* CH₂ on acac-precovered Rh(111) (1.9 acac/nm²), 1.57 nm² cell, acac: acetylacetonate: RPBE//rev-vdW-DF2 (remark: the same calculation in rev-vdW-DF2 missed its lab check on clean surfaces; the clean surface's cell may differ in width) change in adsorption energy from the clean surface (positive if weaker) 0.36 eV
* atomic O adsorbed on Ru(10-15) precovered with 1.8 PhEt per nm², 1.69 nm² cell, PhEt: ethylbenzene: r2SCAN+rVV10//rev-vdW-DF2 (remark: the same calculation in rev-vdW-DF2 missed its lab check on clean surfaces; the clean surface's cell may differ in width) change in adsorption energy from the clean surface (positive if weaker) -0.07 eV
* Ir(hfac)(CO)2 adsorbed on Ir(211) precovered with 7.7 CO per nm², 1.82 nm² cell, hfac: hexafluoroacetylacetonate: RPBE//rev-vdW-DF2 (remark: the same calculation in rev-vdW-DF2 missed its lab check on clean surfaces; it may split as it lands; an adsorbed state may be short-lived) change in adsorption energy from the clean surface (positive if weaker) 4.45 eV
* EtCp-covered Mo(110) surface (2.3 ligands/nm²) with one H adatom added, 1.75 nm² cell: rev-vdW-DF2 (remark: this method missed its lab check on clean surfaces; the clean surface's cell may differ in width) change in adsorption energy from the clean surface (positive if weaker) 0.00 eV
* Si₃H₈ on Me-amd-precovered Co/Si-terminated CoSi(100) (3.2 Me-amd/nm²), 1.56 nm² cell, Me-amd: N,N'-dimethylacetamidinate: rev-vdW-DF2 (remark: this method missed its lab check on clean surfaces; it may split as it lands; an adsorbate has partly split; an adsorbed state may be short-lived; the layer has a lower arrangement that the search missed; the clean surface's cell may differ in width) change in adsorption energy from the clean surface (positive if weaker) 2.61 eV